With hybrid DFT (HSE06), we obtain for SrHgNpBr6 [P312] a calculated band-gap energy of 0.97 eV.
With r2SCAN+rVV10, we obtain for K2OsBr4Cl2 [C2/m] a mean local plus induced spin moment per Os atom of 2 Bohr magnetons.
With DFT (r2SCAN), we obtain for Sc3RuGa2AlGe2 [Amm2] a n(Ga 4p) per atom summed over filled states of 2.3, an occupied Ga 4p band center relative to the Fermi level of -3.64 eV, a n(Al 3p) per atom summed over filled states of 2.2, an occupied Al 3p band center relative to the Fermi level of -3.75 eV, a n(Ge 4s) per atom summed over filled states of 1.3 and an occupied Ge 4s band center relative to the Fermi level of -9.19 eV.
Calculations on Ge2S3Br2 [P-1] with r2SCAN+rVV10 yield a volume of 27.6 A^3/atom.
With DFT (r2SCAN), we obtain for Sc4GeSbTe2 [P2/m] an absorption cross section per particle volume (C_abs/V) for a small sphere immersed in water, 400 to 700 nm of 14 μm²/μm³ and an absorption cross section per particle volume (C_abs/V) for a small sphere immersed in water, 700 to 1350 nm of 4.7 μm²/μm³.
With r2SCAN+rVV10, we obtain for NaUBr6 [C2/c] an energy above hull (E_hull) of 0.0 meV/atom, an atomization energy per atom of 3.53 eV per atom, a theoretical density of 4.56 g/cm3 and a ΔEf with SOC of -1.544 eV per atom.
Calculations on RuZn15 [P-6m2] with DFT (r2SCAN) yield an absorption cross section per particle volume (C_abs/V) for a small sphere immersed in water, 400 to 700 nm of 8.5 μm²/μm³ and an absorption cross section per particle volume (C_abs/V) for a small sphere immersed in water, 700 to 1350 nm of 4.1 μm²/μm³.
Calculations on Tl2CeU3O12 [R-3m] with DFT (r2SCAN) yield an effective mass of holes in the a–b plane of 2.7 m₀ and a hole effective mass along the c axis of 6.3 m₀.
With DFT (r2SCAN), we obtain for Sc4NiZnGa2 [R-3m] a Sc–Ni nearest-neighbor distance of 2.74 angstrom, a Sc–Ga nearest-neighbor distance of 2.81 angstrom and a Sc–Zn nearest-neighbor distance of 2.89 angstrom.
With DFT (r2SCAN), we obtain for Pd2SnBi [Pbcm] a bandgap calculated with spin–orbit coupling (SOC) of 0.00 eV.
With r2SCAN+rVV10, we obtain for K2CdGeSe4 [I-42m] an electron eff. mass (ab plane) of 0.48 m₀ and an electron effective mass me* along the c direction of 0.49 m₀.
With DFT (r2SCAN), we obtain for ordered FeGa0.5Al0.5 [P4/mmm] a volume of 12.8 A^3/atom.
With DFT (r2SCAN), we obtain for Sr2OsH6 [Fm-3m] a conduction-band effective mass of 0.79 m₀.
With DFT (r2SCAN), we obtain for Sr2Pd4SnSb3 [P-4m2] a theoretical density of 7.73 g/cm3.
With r2SCAN+U+rVV10, we obtain for Ca2FeO3Br [P4/nmm] an effective mass of holes in the a–b plane of 0.95 m₀.
With DFT (r2SCAN), we obtain for ordered Sr0.75Ca0.25Al2 [R3m] an average Bader volume per Sr atom of 19.4 Å^3, an average Bader volume per Ca atom of 15.2 Å^3 and an average Bader volume per Al atom of 25.2 Å^3.
Calculations on ZnVO(SeO3)2 [P21/c] with r2SCAN+U yield a V–O nearest-neighbor distance of 1.62 angstrom, a Se–O nearest-neighbor distance of 1.67 angstrom and a Zn–O nearest-neighbor distance of 1.95 angstrom.
With DFT (r2SCAN), we obtain for Ag3RhCl6 [P21/c] a volume of 21.3 A^3/atom.
Calculations on BaCaPb2Cl8 [Pmmm] with r2SCAN+rVV10 yield a hole effective mass along [010] of 1.3 m₀, a mh* (∥ a) of 1.6 m₀ and a hole effective mass along the c axis of 1.8 m₀.
With r2SCAN+rVV10, we obtain for Cs5TcO4F2 [Amm2] a splitting between the top valence band and the next same-spin band of 0.05 eV.
With DFT (r2SCAN), we obtain for KCe2CuS5 [I4/mcm] a volume of 22.3 A^3/atom.
With DFT (r2SCAN), we obtain for Cr2RuSe4 [P-1] an average Bader volume per Cr atom of 10.1 Å^3, an average Bader volume per Ru atom of 15.2 Å^3 and an average Bader volume per Se atom of 27.3 Å^3.
With DFT (r2SCAN), we obtain for Ti4CoC2 [Cmcm] an elastic shear modulus of 120 GPa, a Young's modulus of elasticity of 297 GPa, a transverse contraction ratio of 0.24, a theoretical density of 5.30 g/cm3, a bulk modulus of 192 GPa and a universal anisotropy index (5G_V/GR + KV/KR − 6) of 0.08.
Calculations on Na2CoTeO6 [Cc] with r2SCAN+U shifted to the HSE06 gap yield a principal refractive index at 589 nm (axis inclined 4° to c) of 2.00, a refractive index at 589 nm in a direction 5° from the b axis of 2.23 and a principal refractive index at 589 nm (axis close to the bc-plane normal) of 2.26.